Computed values

| Compound | Space group | Functional | Ga-site bond length averaged over the 6 nearest neighbours [angstrom] |
|---|---|---|---|
| Sc3GaN4 | P21/m | DFT (r2SCAN) | 2.188 |